First-principles data

With r²SCAN, we obtain for AlGa2Mg5 (P63/mmc) a ΔEf of -0.04 eV per atom.
With r²SCAN, we obtain for Al5CuPdLa (Imm2) a magnitude of the Pd quadrupole coupling constant of 37.4 MHz, a highest NQR transition frequency for Pd of 10.4 MHz, a Cu-site Vzz of -0.73 ×10²¹ V/m², an asymmetry parameter η of the Cu EFG tensor of 0.57, a magnitude of the Cu quadrupole coupling constant of 3.87 MHz and a highest NQR transition frequency for Cu of 2.04 MHz.
With HSE, we obtain for Rb6I5Br (C2/m) a computed band gap of 4.93 eV.
Calculations on IrCo4Hf (F-43m) with r²SCAN yield a shear modulus of 84.2 GPa, a Young's modulus (Y) of 224 GPa, a lateral contraction ratio ν of 0.33, a ρ of 13.2 g/cm³, a bulk modulus of 221 GPa and a universal anisotropy index A^U of 0.00.
With HSE, we obtain for SnY2Te4 (C2/m) a computed direct band gap of 1.41 eV, a computed energy gap including spin-orbit interaction of 0.77 eV and a computed SOC-corrected minimum direct gap of 1.32 eV.
With r²SCAN, we obtain for InPd3La2Ge4 (P-4m2) an Im ε_inter at ħω = 0.5 eV of 65, an Im ε_inter at ħω = 0.75 eV of 27, an Im ε_inter at ħω = 1 eV of 21, an Im ε_inter at ħω = 1.25 eV of 18, an Im ε_inter at ħω = 1.5 eV of 17 and an Im ε_inter at ħω = 2 eV of 18.
With r²SCAN+rVV10, we obtain for TmInSnBr6 (P312) a volume per atom of 35.7 Å³ per atom.
Calculations on Cu2SiTe2Se (Cmc21) with r²SCAN yield an occupied Te 5p band center relative to the valence band maximum of -3.37 eV, a Se 4p electron count per atom (filled states) of 4.5 and an occupied Se 4p band center relative to the valence band maximum of -4.76 eV.
With r²SCAN+rVV10, we obtain for BiB4O6(OH)3 (P-1) an electron band mass of 1.60 m_e.
Calculations on Au4Nb5Si4 (I4/m) with r²SCAN yield an Im ε_inter at ħω = 3 eV of 16 and an Im ε_inter at ħω = 5 eV of 13.
Calculations on In2Te2S (I41md) with r²SCAN+rVV10 (remark: elastically unstable) yield a ρ of 4.32 g/cm³.
Calculations on MoTaZn2O6 (P21/m) with r²SCAN+U yield a formation energy relative to the convex hull of 84 meV per atom, a ρ of 7.65 g/cm³ and a formation energy E_f calculated with spin–orbit coupling (SOC) of -2.233 eV per atom.
Calculations on RbCO (I4/mmm) with r²SCAN shifted to the HSE06 gap yield a direct absorption onset at α = 1 μm⁻¹ of 4.65 eV, a computed absorption threshold measured from the band-gap energy of 1.14 eV, a direct absorption onset at α = 10 μm⁻¹ of 5.51 eV, a 589 nm absorption coefficient due to k-conserving transitions of 0.00 per μm and a photovoltaic efficiency limit of a 0.5 μm film from direct optical transitions of 0.2 %.
Calculations on CuNiV2 (P4/mmm) with r²SCAN yield a volume per atom of 12.1 Å³ per atom.
With r²SCAN+rVV10, we obtain for Ge4SiSe6 (Cc) (remark: elastically unstable) a ρ of 4.37 g/cm³.
Calculations on Cr2GdNaO8 (I-4m2) with HSE yield a computed direct band gap of 3.51 eV.
With r²SCAN, we obtain for Ga7Cu5La (Imm2) (remark: metallic, and in good metals electrons carry most of the heat) a Pugh's ductility index (B/G) of 1.86, a P-wave velocity VP of 4.74 km/s, a transverse sound velocity of 2.65 km/s, a mean acoustic wave velocity of 2.95 km/s, a Debye temp. of 354 K and a minimum lattice thermal conductivity κ_min of 0.91 W/mK.
With r²SCAN, we obtain for VMoAl (Cmcm) an average Bader charge of V of 0.56 e, an average Bader charge of Mo of -1.04 e and an average Bader charge of Al of 0.49 e.
Calculations on AgNiSO4F (P-1) with r²SCAN+U yield a hole effective mass mh* at 4° from the b* axis of 20 m_e and a hole effective mass at 12° from [101] of 21 m_e.
Calculations on YRhInAl4 (P4/mmm) with r²SCAN yield a λ at the reflectance dip of 430 nm and a reflectance at the dip minimum of 45 %.
Calculations on PdNi2Cr (P4/mmm) with r²SCAN yield an average Bader charge of Cr of 0.67 e, an average Bader charge of Ni of -0.21 e and an average Bader charge of Pd of -0.25 e.
With r²SCAN, we obtain for Sr4NpN5 (I4) a closest Np–N contact distance of 2.08 Å and a closest Sr–N contact distance of 2.57 Å.
With r²SCAN+rVV10, we obtain for Ba7I2Cl12 (P-6) a closest Ba–Cl contact distance of 3.02 Å and a closest Ba–I contact distance of 3.81 Å.
With r²SCAN, we obtain for Co4Al11 (P-1) a C24 of -3.2 GPa, a C25 of 13.5 GPa, a C26 of 1.3 GPa, a C34 of 13.4 GPa, a C35 of 4.7 GPa and a C36 of 3.9 GPa.